First-principles data

scalar-relativistic r2SCAN run on isolated neutral Zr–Ag diatomic system, lowest electronic state found, spin-unrestricted finished: net number of unpaired spins (0.8 Å apart) = 3, net number of unpaired spins (0.9 Å apart) = 3, net number of unpaired spins (1 Å apart) = 3, net number of unpaired spins (1.1 Å apart) = 3, net number of unpaired spins (1.2 Å apart) = 3, net number of unpaired spins (1.3 Å apart) = 3
RPBE ΔSCF on r2SCAN+rVV10 geometries run on clean NiAl(110) slab, N atom (bonded to 2 C and Zr, and to Al of the surface; one of 2 alike) of intact adsorbed Zr(NMe2)4, coverage 1.08 per nm² (remark: not checked against measurements) finished: core-level N 1s binding-energy shift (relative to N bonded to 2 C and Zr in gaseous Zr(NMe2)4, after adding the adsorbate-free surface's work function) = -0.05 eV
HSE06 on r2SCAN geometries run on non-crystalline In–Ga–Zn oxide with [In]:[Ga]:[Zn] = 1:1:2, In atom (bonded to 5 O at 2.05 to 2.32 Å), defect-free, quenched sample 6 (remark: such values missed their lab check, which had only other elements; a learned potential made the glass) finished: quadrupole coupling C_Q of ¹¹⁵In = 331 MHz
r2SCAN run on low-density a-InGaZnO₄ model with ρ = 5.53 g·cm⁻³, Zn atom (bonded to 4 O at 1.94 to 2.16 Å), defect-free, quenched sample 4 (remark: such values missed their lab check; a learned potential made the glass) finished: quadrupole coupling C_Q of ⁶⁷Zn = -22.0 MHz, field-gradient asymmetry η = 0.77